Calculated properties

When a bilayer of α-In2Se3-type In2S3 (fourfold side down) on α-In2Se3-type In2S3 (fourfold side up) midway between AcBbA BcCaB and AcBbA CaAbC stacking (sites lettered from the bottom, anions in capitals) is calculated with rev-vdW-DF2 (remark: not checked against measurements; a layer's own planes slip at some shifts, so it may keep its form only by symmetry; sensitive to the choice of valence shells), the ΔE_stack vs. AcBbA BcCaB is 20.11 meV per unit cell and the interlayer spacing d (between the facing atomic planes) is 3.119 Å. When a bilayer of α-In2Se3-type Ga2S3 (fourfold side down) on α-In2Se3-type Ga2S3 (fourfold side up) midway between AcBbA BcCaB and AcBbA CaAbC stacking (stacking listed bottom to top, anions in uppercase) is calculated with rev-vdW-DF2 (remark: not checked against measurements; sensitive to the choice of valence shells), the ΔE_stack vs. AcBbA BcCaB is 14.10 meV per unit cell and the interlayer spacing d (between the facing atomic planes) is 3.246 Å. We ran optB86b-vdW on a bilayer of α-In2Se3 (fourfold side down) on α-In2Se3 (fourfold side up) in AcBbA AbBcA stacking (with -2% biaxial strain applied, stacking notation starts at the bottom, capitals mark anions) (remark: not checked against measurements; a layer's own planes slip at some shifts, so it may keep its form only by symmetry; sensitive to the choice of valence shells) and found that its ΔE_stack vs. AcBbA BcCaB is 87.76 meV per unit cell and its interlayer spacing d (between the facing atomic planes) is 3.779 Å.